Calculated properties

We ran r²SCAN on r²SCAN+rVV10 geometries on a surface O atom (bonded to 2 Si; 1.9 Å below the surface's top heavy atom; one of 20 alike) of NH2-terminated α-cristobalite SiO2(101) (4.9 NH2/nm²) (remark: one of several forms of this termination; the surface is metastable, as it has a lower form) and found that its ground-state Bader charge of O is -1.63 e, its atoms-in-molecules (AIM) charge on O with the core vacancy present and its charge counted is -0.91 e and its initial-state ΔBE(O 1s) range across like atoms (max − min) is 0.10 eV.
When a H_i center in corundum (aluminum oxide) (charge +1, atom: O with 1 H at 1.00 Å and 4 Al at 1.93 to 2.19 Å, 1.0 Å from the defect) is calculated with r²SCAN, the ground-state Bader charge of O is -1.58 e and the Δq_Bader(O) relative to the pristine bulk is 0.09 e.
We ran r²SCAN on r²SCAN+rVV10 geometries on a surface O atom (bonded to Zn and Ga, and to Si of the adsorbate; 0.5 Å below the adsorbate-free surface's top heavy atom) beside reacted trisilylamine (split into H8NSi3 (on O) and H (on Ga)) on amorphous InGaZnO4 surface with OH at an areal density of 6.9 nm⁻² (0.86 nm⁻² coverage) (remark: one small patch, and a learned potential made the glass; the surface is metastable, as it has a lower form; other products may be lower) and found that its ground-state Bader charge of O is -1.48 e and its atoms-in-molecules (AIM) charge on O with the core vacancy present and its charge counted is -0.88 e.
When a surface O atom (bonded to 3 Hf; 3.9 Å below the adsorbate-free surface's top heavy atom) beside intact adsorbed ZrCp(NMe2)3 on amorphous HfO2 with 6.7 OH per nm² (coverage 0.84 per nm²) is calculated with r²SCAN on r²SCAN+rVV10 geometries (remark: one small patch, and a learned potential made the glass; a bond of the surface opens), the ground-state Bader charge of O is -1.27 e and the atoms-in-molecules (AIM) charge on O with the core vacancy present and its charge counted is -0.78 e.
When an O atom (in C4H8O; bonded to C, and to Si of the surface) of reacted butanal (inserted into a surface Si-N bond) on a-Si3N4 with 4.3 NH2 sites and 4.3 NH sites per nm² of surface (0.86 nm⁻² coverage) is calculated with r²SCAN on r²SCAN+rVV10 geometries (remark: one small patch, and a learned potential made the glass; the surface is metastable, as it has a lower form; other products may be lower), the ground-state Bader charge of O is -1.41 e, the atoms-in-molecules (AIM) charge on O with the core vacancy present and its charge counted is -0.82 e and the screening electrons gained by the adsorbate with the core hole (Bader count, which overstates charge transfer) is 0.32.
When a Se_O center in bixbyite indium(III) oxide (space group Ia-3, No. 206) (charge +2, atom: O with 1 Se at 1.84 Å and 2 In at 2.26 Å, 1.8 Å from the defect) is calculated with r²SCAN, the ground-state Bader charge of O is -1.11 e and the Δq_Bader(O) relative to the pristine bulk is 0.18 e.
We ran r²SCAN on F on O's site in monoclinic ZrO2 (space group P21/c) (charge +1, on the O site with 3 Zr at 2.05 to 2.16 Å, atom: O with 4 Zr at 2.12 to 2.30 Å, 4.3 Å from the defect) and found that its ground-state Bader charge of O is -1.35 e and its Δq_Bader(O) relative to the pristine bulk is 0.01 e.
We ran r²SCAN on an Al_Ga-F_O pair in β-gallium(III) oxide (defect charge +1, 6-fold Ga site (Ga–O 1.94–2.07 Å) and 3-fold O site (O–Ga 1.84–1.94 Å)) and found that its O Bader charge (mean of 3 atoms, 2.1 Å from defect centre) is -1.39 e, its Bader charge on a single O atom at 2.2 Å from the defect centre is -1.40 e, its Bader charge on a single Ga atom at 2.6 Å from the defect centre is 1.99 e, its Bader charge on a single Ga atom at 2.7 Å from the defect centre is 1.94 e, its Bader charge on a single O atom at 2.9 Å from the defect centre is -1.40 e and its Bader charge on a single O atom at 3.0 Å from the defect centre is -1.29 e.